Simulation summary

Ba₅In₄Te₄S₇ (No. 44); PBE; net moment 0.00 μB per atom
NaCaSbO3 (P63); PBE; energy of formation -1.88 eV per atom
CuMn₂InTe₄ (No. 121), transition: Néel; r2SCAN+rVV10 fit to orders, Monte Carlo; Néel temperature by the fit to orders 163 K
Ca2VCl6 (R-3); PBE; largest atomic moment 2.44 μB; magnetisation 0.13 T; lead of parallel spins over the best other order 0.0 meV per magnetic atom
Pb₂OF₂ (No. 132); HSE06; computed least direct gap 4.07 eV; computed band gap with spin-orbit coupling 3.73 eV; density 7.46 g/cm³; energy above competing phases 11 meV/atom [measured: Pb2OF2 (phase not stated): density = 8.16 g/cm³ (tetragonal)]
BaNi₂Ge₂ (No. 139); r²SCAN; energy of formation -0.49 eV per atom
orthorhombic LaLuO₃; HSE06; computed band gap 6.36 eV [measured: optical gap = 5.6 eV (perovskite)]
NaCu₃Ru₄O₁₂ (No. 204); r²SCAN; largest atomic moment 1.05 μB; magnetisation 0.35 T; size of the spin polarisation at Fermi level 100 %
RbAs (No. 19); HSEsol; computed band gap 1.25 eV
skutterudite CoAs3 (Im-3); r2SCAN+rVV10; computed band gap 0.22 eV [measured: band gap = 0.18 eV (skutterudite, polycrystal, hot-pressed, thermal gap from resistivity)]
MgZnSeS (No. 156); r²SCAN; volume 22.8 Å³ per atom
Mn₂GeO₄ (No. 227); PBE; volume 11.4 Å³ per atom